DFT results

At the RPA@r2SCAN level, HfScNbB6 [P-6m2] shows a mixing energy relative to Sc2NbB6 and Hf2NbB6 in the P6/mmm structure of -26.86 meV atom⁻¹.
At the DFT-HSE06 level, rhombohedral NaTbS2 (11-20) [R-3m, No. 166] (slab thickness = 4.0 Å) shows a largest atomic spin magnetic moment of 5.915 Bohr magnetons.
According to DFT (LDA), trigonal AlPSiS [P3m1, No. 156] has a calculated minimum direct band gap of 1.857 eV.
According to rVV10, Te replacing Cl (Te_Cl) (site 2 of 2) in triclinic InClBr2 [P1, No. 1] (sublattice concentration 1/8) has a ΔE_sub of 2.40 eV.